First-principles data

* polar orthorhombic (space group No. 29) Hf0.5Zr0.5O2 co-substituted with Al (6.25% of cation sites) and Gd (6.25% of cation sites) plus compensating O-site vacancies (3.12% of O sites), cell and ions relaxed to zero stress, single Hf14Zr14Al2Gd2O62 SQS cell: DFT-LDA (remark: not checked against measurements; uncertain, as one strain is very soft) polycrystalline bulk modulus in the Hill approximation 196 GPa, VRH shear modulus 57 GPa
* polar orthorhombic (Pca21) HfO2 with Sc on 12.5% of the cation sites and compensating vacancies on 3.12% of the O sites, cell and ions relaxed to zero stress, single Hf28Sc4O62 SQS cell: r²SCAN (remark: not checked against measurements) polycrystalline bulk modulus in the Hill approximation 212 GPa, VRH shear modulus 102 GPa
* polar orthorhombic (Pca21) Hf0.5Zr0.5O2 with Sc on 6.25% of the cation sites and W on 3.12% of the cation sites, stress-free, one quasi-random Zr15Hf14Sc2WO64 cell: DFT-LDA (remark: not checked against measurements) polycrystalline bulk modulus in the Hill approximation 223 GPa, VRH shear modulus 112 GPa
* europium-doped tetragonal Hf0.5Zr0.5O2 (space group P42/nmc) with Eu on 18.8% of its cation sites and compensating vacancies on 4.69% of its O sites, cell and ions relaxed to zero stress, single Hf13Zr13Eu6O61 SQS cell: r2SCAN+rVV10 (remark: not checked against measurements; the tetragonal cell is distorted, and is tetragonal only on average; nearer to cubic than to tetragonal) polycrystalline bulk modulus in the Hill approximation 207 GPa, VRH shear modulus 85 GPa
* Pca2_1 Hf0.5Zr0.5O2:La with 6.25% La on the cation sublattice and 1.56% compensating plus 3.12% uncompensated V_O on the O sublattice, cell and ions relaxed to zero stress, single Hf15Zr15La2O61 SQS cell: r2SCAN+rVV10 (remark: not checked against measurements) polycrystalline bulk modulus in the Hill approximation 198 GPa, VRH shear modulus 100 GPa
* polar orthorhombic (Pca21) HfO2 with Bi on 6.25% of the cation sites and compensating vacancies on 1.56% of the O sites, cell and ions relaxed to zero stress, single Hf30Bi2O63 SQS cell: HSE (remark: not checked against measurements) polycrystalline bulk modulus in the Hill approximation 199 GPa, VRH shear modulus 106 GPa
* polar orthorhombic (Pca21) ZrO2 with Yb on 18.8% of the cation sites and compensating vacancies on 4.69% of the O sites, stress-free, one quasi-random Zr26Yb6O61 cell: r²SCAN (remark: not checked against measurements; the polar phase is strongly distorted) polycrystalline bulk modulus in the Hill approximation 189 GPa, VRH shear modulus 82 GPa
* titanium-doped tetragonal-phase ZrO2 (P42/nmc), doping level 18.8% of cation sites, cell and ions relaxed to zero stress, single Zr26Ti6O64 SQS cell: r2SCAN+rVV10 (remark: not checked against measurements; the tetragonal cell is distorted, and is tetragonal only on average) polycrystalline bulk modulus in the Hill approximation 159 GPa, VRH shear modulus 45 GPa
* polar orthorhombic (space group No. 29) Hf0.5Zr0.5O2 co-substituted with Y (6.25% of cation sites) and Ge (3.12% of cation sites) plus compensating O-site vacancies (1.56% of O sites), cell and ions relaxed to zero stress, single Zr15Hf14Y2GeO63 SQS cell: r2SCAN+rVV10 (remark: not checked against measurements) polycrystalline bulk modulus in the Hill approximation 202 GPa, VRH shear modulus 95 GPa
* polar orthorhombic (Pca21) Hf0.5Zr0.5O2 with Ce on 9.38% of the cation sites, stress-free, one quasi-random Zr15Hf14Ce3O64 cell: r²SCAN (remark: not checked against measurements) polycrystalline bulk modulus in the Hill approximation 209 GPa, VRH shear modulus 103 GPa
* polar orthorhombic (Pca21) ZrO2 with Cd on 6.25% of the cation sites and compensating vacancies on 3.12% of the O sites, cell and ions relaxed to zero stress, single Zr30Cd2O62 SQS cell: HSE (remark: not checked against measurements) polycrystalline bulk modulus in the Hill approximation 198 GPa, VRH shear modulus 94 GPa
* (Si, Sn) co-doped monoclinic HfO2 (P21/c) with 3.12% Si and 3.12% Sn on the cation sites, cell and ions relaxed to zero stress, single Hf30SiSnO64 SQS cell: r2SCAN+rVV10 (remark: not checked against measurements) polycrystalline bulk modulus in the Hill approximation 196 GPa, VRH shear modulus 92 GPa